Computed values

monoclinic intermetallic Co2Pt2Ni3 (C2/m, No. 12), +2.4% axial strain along [010] at fixed cross-section
functional: r²SCAN
density of states within about 0.2 eV of the Fermi level: 0.817 states/eV per atom
spin polarisation near the Fermi level: -64.91 %
largest spin moment on one atom: 2.110 μB
energy relative to the unstrained cell: 5.702 meV/atom
uniaxial stress, positive in tension: 6.224 GPa